Task: estimate the GGA-PBE result for Nb2Cu (No. 123).
Answer: E_form 0.63 eV atom⁻¹

Q: What does PW91 give for SbO2 (I41/amd)?
A: The E_form is -1.03 eV atom⁻¹.
Measurements on SbO2 (phase not stated) find a formation enthalpy of -113.5 kcal/mol (298 K).